Calculated properties

When a (10$\bar{1}$)-oriented double perovskite La$_2$LiSbO$_6$ surface (outermost layer O, subsurface O, from the bulk band edges) is calculated with r²SCAN, the electron affinity χ is 1.5 eV.
When Cl replacing O (ClO) in Ho$_3$LiGe$_2$O$_8$F$_2$ (C2/c) (Wyck. 8f, x/a = 0.16, y/b = 0.43, z/c = 0.37) is calculated with HSE06 (remark: 4f levels left out), the (1+/1-) charge transition level above the VBM is 4.17 eV and the (1+/1-) charge transition level below the CBM is 2.01 eV.
When Rh on the Zn site (RhZn) in Rh$_2$ZnSe$_4$ (Fd$\bar{3}$m) (in the growth regime where the defect forms most readily) is calculated with r²SCAN with HSE06 band edges, the formation energy E$_f$ of the defect with charge -3 for a Fermi level at the top of the valence band is 4.62 eV.
We ran r²SCAN on the (1 1 -1) facet of monoclinic AgSnO(AsO₄) (C2/c) (top layer Ag, then O, from the bulk band edges) and found that its electron affinity χ is 5.5 eV.
When a (221)-oriented NiLaB$_3$O$_7$ surface (Cmme) (outermost layer 2 O, subsurface B) is calculated with r²SCAN+U, the surface energy per unit area is 1.0 J m⁻².
When a (100)-oriented monoclinic gadolinium(III) oxide surface (outermost layer O, subsurface Gd, from the bulk band edges) is calculated with HSE06, the IP is 6.1 eV.
We ran r²SCAN on a (110)-oriented half-Heusler RhTiSb surface (outermost layer RhTiSb, subsurface RhTiSb, from the bulk band edges) and found that its IP is 4.5 eV.
When Si migration by the interstitial mechanism in ZnO (wurtzite, charge +4) is calculated with RPA+ on r²SCAN's orbitals (remark: this method missed its lab check), the barrier height for (0 0 1) in-plane migration is 2.64 eV.